HSE06 predicts that a Mo₈V(1 1 0) slab [I4/mmm, #139] (13.2 Å slab) has a computed energy gap of 0.0 eV.
r²SCAN predicts that a ZnIrCa₄(0 0 1) slab [C2/c, #15] (5.5 Å slab) has a computed energy gap of 0.0 eV.